Computed values

anatase polymorph of TiO$_2$, (100) film at -2% biaxial strain, space group Imma, the ideal anatase cell's axes, single domain at 0 K and fixed strain by r2SCAN+rVV10 with PBEsol's Born charges and ε∞ (remark: this method missed its lab check) → permittivity between fields of ±1 MV/cm (normal to the film) 74.0, polarization induced by 1 MV/cm (normal to the film) 6.46 μC/cm², energy density stored at 1 MV/cm (normal to the film) 3.19 J/cm³